Zr2Hf3O4N in R3m | vdW-DF | density of states within about 0.2 eV of the Fermi level: 0.434 states/eV per atom
HfNbSTe3 in P3m1 | LAK | density of states within about 0.2 eV of the Fermi level: 0.494 states/eV per atom
CuGaO2 in I4mm, at 8 GPa | DFT (LDA) | density of states within about 0.2 eV of the Fermi level: 0.307 states/eV per atom | mean Fermi velocity: 5.035 10⁵ m/s
hcp Sr | DFT-PBEsol | density of states within about 0.2 eV of the Fermi level: 1.304 states/eV per atom | Drude plasma energy (mean over directions): 2.038 eV | Drude plasma energy (along c): 2.283 eV | resistivity times mean free path, ρλ (mean over directions): 31.90 10⁻¹⁶ Ω m² | resistivity times mean free path, ρλ (in the basal plane): 43.25 10⁻¹⁶ Ω m² | resistivity times mean free path, ρλ (along c): 20.92 10⁻¹⁶ Ω m²
Mn2CuAgSb2 in P-4m2, (001) in-plane biaxial strain of +0.75% | DFT-PBE | density of states within about 0.2 eV of the Fermi level: 0.475 states/eV per atom | largest spin moment on one atom: 3.882 μB
GeSc2Se2Te2 in R3m, (0001) in-plane biaxial strain of +2% | DFT-r2SCAN | density of states within about 0.2 eV of the Fermi level: 0.217 states/eV per atom
NiCo2Ge6 in P-3m1, in the Co2NiSi6 lattice | DFT-PBE | density of states within about 0.2 eV of the Fermi level: 0.235 states/eV per atom
TaMoSe3Te in P3m1 | DFT (LDA) | density of states within about 0.2 eV of the Fermi level: 0.646 states/eV per atom
CuNiRh in I4mm | DFT-PBEsol | density of states within about 0.2 eV of the Fermi level: 1.340 states/eV per atom | mean Fermi velocity: 2.637 10⁵ m/s | spin polarisation near the Fermi level: -35.87 % | largest spin moment on one atom: 0.644 μB
CrS2 in P-3m1 | DFT-r2SCAN | density of states within about 0.2 eV of the Fermi level: 0.482 states/eV per atom | mean Fermi velocity: 4.077 10⁵ m/s | spin polarisation near the Fermi level: 67.12 % | largest spin moment on one atom: 2.551 μB
TaC in F-43m | DFT-r2SCAN | density of states within about 0.2 eV of the Fermi level: 0.319 states/eV per atom | mean Fermi velocity: 7.621 10⁵ m/s
MoN in P63/mmc, uniaxial [0001] strain of -4.5% | DFT-PBE | density of states within about 0.2 eV of the Fermi level: 0.399 states/eV per atom | energy relative to the unstrained cell: 43.56 meV/atom | uniaxial stress, positive in tension: -30.43 GPa